When grain-boundary diffusion of N in the fcc Cu Σ5 (001) twist boundary is calculated with PBEsol (remark: the same calculation in r2SCAN missed its lab check; may depend on the cell's width), the activation energy for migration of interstitial N along [310] is 0.49 eV and the activation energy for migration of interstitial N along [-130] is 0.50 eV.